## Cd2Zn2S3Se (Cmm2), +3.6% uniaxial strain along [010]
Stillinger-Weber (force field) results
volume: 23.4 Å³/atom